DFT results

Within PW91, a vanadium-for-Ti substitution in Hf2TiC3 [P2/m] (substitution level 1/4) is found to have a mean density of states in a window of roughly ±0.4 eV centred on E_F of 0.196 states/eV per atom. Within DFT (PBE), a S-for-Se substitution (next to 3 Mo) in TaMoSe4 [P-6m2] (substitution level 1/16) is found to have a mean density of states in a window of roughly ±0.4 eV centred on E_F of 0.359 states/eV per atom. Ga2AsSb [Cm] was studied in DFT (r2SCAN), where its mean density of states in a window of roughly ±0.4 eV centred on E_F equals 0.033 states/eV per atom. Si7C [P-43m] was studied in DFT (PBEsol), where its mean density of states in a window of roughly ±0.4 eV centred on E_F equals 0.094 states/eV per atom. A neutral Co vacancy (next to 6 Co, 4 Mn and 2 Ni) in MnCo2Ni [Pmm2] (simulation box of 32 atoms) was studied in DFT (PBE), where its mean density of states in a window of roughly ±0.4 eV centred on E_F equals 1.426 states/eV per atom, its spin polarization near the Fermi level equals -4.89 %, its total magnetization of the cell equals 46.33 μ_B and its maximum spin magnetic moment on a single atom equals 2.513 μ_B. Within DFT (r2SCAN), Al3B5As8 [Cm] is found to have a mean density of states in a window of roughly ±0.4 eV centred on E_F of 0.064 states/eV per atom. PdAu4Cu3Sn4 [C2/m] was studied in DFT-LDA, where its mean density of states in a window of roughly ±0.4 eV centred on E_F equals 0.331 states/eV per atom. A neutral Si-on-Ge antisite defect in Si3C2Ge [Pmm2] (simulation box of 24 atoms) was studied in DFT (PBEsol), where its mean density of states in a window of roughly ±0.4 eV centred on E_F equals 0.131 states/eV per atom.